CeThNi2Ge2 (P-3m1, No. 164) by r²SCAN -> Ce spin moment magnitude (with SOC) 0.45 Bohr magnetons